{"formula": "SiO2/Si(110) interface", "case": "Si atom (bonded to 1 H at 1.59 Å and 3 Si at 2.32 to 2.34 Å; bonded to the added H; 6.4 Å into the Si from the interface) at interstitial H (charge +1; 7.8 Å into the Si from the interface) in a stack", "xc": "HSE06 ΔSCF", "remark": "atoms' shifts narrowly missed their lab check; one small model of the interface; the frozen core made Si's shifts 12% too large in test molecules", "Si 2p BE shift (zero at the mean line inside defect-free Si) [eV]": 1.12}
{"formula": "reaction CpH* → (Cp)* + H* on Ni-terminated δ-Ni2Si(100) (axes b < a < c) precovered with 15.3 Si per nm²", "case": "periodic surface cell of 1.05 square nanometres", "xc": "harmonic transition-state theory on optB88-vdW//rev-vdW-DF2", "remark": "the same calculation in rev-vdW-DF2 missed its lab check on clean surfaces' barriers", "200 °C forward rate constant, log10(k/s⁻¹)": 2.4, "300 °C forward rate constant, log10(k/s⁻¹)": 4.5, "400 °C forward rate constant, log10(k/s⁻¹)": 6.0, "log10 γ at 300 °C, γ = reaction probability per gas-surface collision": -2.6}
{"formula": "gas-phase dissociative ionization e⁻ + Sc(NH2)(OiPr)2 → Sc(OiPr)2 + NH2⁺ + 2 e⁻", "xc": "r2SCAN-D4//ωB97X-D3(BJ)", "remark": "not checked against measurements", "thermochemical threshold Eth(0 K) [eV]": 15.13}
{"formula": "clean (001) surface of monoclinic HfO2", "case": "ordered monolayer of the thiol C6HF5S (R-SH → RS* + H*, R = pentafluorophenyl, H* on a surface anion)", "xc": "optB88-vdW on rev-vdW-DF2 geometries", "remark": "not checked against measurements; the surface may rebuild to a lower form; a small difference, which magnifies errors; at one density or more, includes a rearrangement of the surface; at one density or more, the reference surface relaxed to a lower form", "ΔE per added molecule (1.90 → 2.53 molecules/nm², ΔE < 0 favorable) [eV]": -1.8}
{"formula": "ordered In0.25Al0.75P", "sg": "P-43m", "case": "chlorine atom occupying a phosphorus lattice site, alloy with an ordered atomic arrangement", "xc": "DD-RSH-CAM", "(2+/0) CTL above the VBM [eV]": 1.74, "(2+/0) CTL below the CBM [eV]": 0.81}
{"formula": "Si2N2O (disilicon dinitride oxide)", "sg": "Cmc21", "case": "decohesion between adjacent (010) planes, sinoite structure, axes c < b < a, cut between atomic planes 1.37 Å apart, N-terminated on both sides", "xc": "r2SCAN meta-GGA", "surface broken bond density Db [per nm²]": 9.3, "longitudinal modulus along the plane normal [GPa]": 248}
{"formula": "ScAl7N8", "sg": "Cm", "case": "Ca on Sc's site, an ordered alloy", "xc": "HSE06 hybrid DFT", "remark": "a lower state may be missing; not checked against measurements", "ZPL energy for electron capture by the 0 charge state [eV]": 4.02, "Franck–Condon shift for electron capture at charge 0 [eV]": 0.83, "average phonon energy ⟨ħω⟩ for electron trapping at a defect of charge 0 [meV]": 73, "lower-bound estimate of the Huang–Rhys parameter S for electron trapping in charge state 0": 11.3, "classical CC-diagram barrier to nonradiative electron trapping by a defect of charge 0 [eV]": 3.07, "PL band maximum ħω_max for radiative capture of a CBM electron in charge state 0 [eV]": 3.19}
{"formula": "a 4-atom Sb cluster on bare InP(110)", "case": "unreacted with the surface", "xc": "HSE06+D3(BJ)//r2SCAN+rVV10", "remark": "the same calculation in r2SCAN+rVV10 missed its lab check", "heaped or upright minus flat-lying energy difference [eV]": 0.45}
{"formula": "WC (tungsten monocarbide)", "sg": "P-6m2", "case": "antimony atom occupying a carbon lattice site", "xc": "r2SCAN meta-GGA", "Bader charge on Sb [e]": -0.15, "Sb magnetic moment [μB]": 0, "V_rel [Å3]": 18.8, "d_min(Sb-W) [Å]": 2.42, "d_min(Sb-C) [Å]": 2.87}
{"formula": "pristine MgO(100)", "case": "ordered monolayer of the thiol C18H38S (R-SH → RS* + H*, R = octadecyl, H* on a surface anion), coverage 4.55 molecules nm⁻², 2 per surface cell", "xc": "rev-vdW-DF2", "remark": "protons moved, so the layer isn't quite the equation's product", "no. of gauche bonds in tails [per cell]": 0, "average number of bonds between adsorbate and surface, Nb [per molecule]": 1.5, "average S–Mg bond length (molecule–surface) [Å]": 2.77}
{"formula": "α-cristobalite SiO2(101) surface with 4.9 single silanol groups per nm²", "case": "band of the rock of CH3 bonded to C (mixed with the rock of CH2 bonded to C and O; the 3rd highest in wavenumber of 3 such; 3 modes per cell) at the reacting site after the step O-H* + Hf(OEt)4 → O-Hf(OEt)3* + EtOH, slab model with a cell area of 1.6 nm²", "xc": "r2SCAN+rVV10", "remark": "the product may have lower forms", "contrib. of named motion to band [%]": 46}
{"formula": "p(2×2)-O/Ir(111) (0.25 ML, fcc hollow)", "case": "surface O atom (bonded to 3 Ir, and to Ga of the adsorbate; 0.1 Å above the adsorbate-free surface's top heavy atom) beside intact adsorbed GaCl3, surface concentration Γ = 0.98 nm⁻²", "xc": "r2SCAN ΔSCF on r2SCAN+rVV10 geometries", "remark": "its lab check passed, but had no case like this; at best metastable, as a reacted form is lower", "O 1s core-level binding energy (CLBE, Fermi-level reference, aligned to one measured peak) [eV]": 530.57}
{"formula": "(CH3)3CNH2 adsorbed on the (0001) surface of ruthenium precovered with 1.3 dmbd per nm²", "case": "1.59 nm² cell, dmbd: 2,3-dimethylbutadiene", "xc": "r2SCAN+rVV10//rev-vdW-DF2", "remark": "the same calculation in rev-vdW-DF2 missed its lab check on clean surfaces; the clean surface's cell may differ in width", "coverage-induced change in adsorption energy from the clean surface (positive if weaker) [eV]": 0.26}
{"formula": "reaction MoCp2Cl2(g) + 2/3 BH3(g) → Mo(s) + 2 CpH(g) + 2/3 BCl3(g)", "xc": "optB88-vdW//rev-vdW-DF2", "remark": "this method missed its lab check, putting depositions too far uphill", "electronic contribution to the reaction energy [eV]": -0.29, "ΔG at 200 °C with each gas at 1 bar [eV]": -1.18, "ΔG at 300 °C with each gas at 1 bar [eV]": -1.36, "ΔG at 400 °C with each gas at 1 bar [eV]": -1.53}
{"formula": "the gas-phase abstraction Rh(EtCp)(chd) + F → Rh(cyclo[C(CHCH3)CHCHCHCH])(chd) + HF", "case": "chd: 1,3-cyclohexadiene", "xc": "ωB97M-V//ωB97X-D3(BJ)", "ratio of the Eckart tunneling-corrected to the uncorrected rate constant for the highest TS at 100 °C": 1, "ratio of the Eckart tunneling-corrected to the uncorrected rate constant for the highest TS at 200 °C": 1, "ratio of the Eckart tunneling-corrected to the uncorrected rate constant for the highest TS at 300 °C": 1, "ratio of the Eckart tunneling-corrected to the uncorrected rate constant for the highest TS at 400 °C": 1}
{"formula": "a-HfAl2O5", "case": "reaction Hf-O + H2 → Hf-H + H-O of one molecule with one Hf-O bond, at one 2.09 Å bond chosen for a low-lying TS, where the attacked Hf has 6 O neighbors and the leaving O has 2 Al and 1 Hf, at 99° and 111° to the bond", "xc": "PBE0-D3(BJ) on r2SCAN+rVV10 geometries", "remark": "a learned potential made the glass", "theoretical band gap Eg at Γ of the pristine host (no molecule present) [eV]": 6.58, "theoretical HOMO–LUMO gap of the reactant-complex cell at Γ [eV]": 6.55}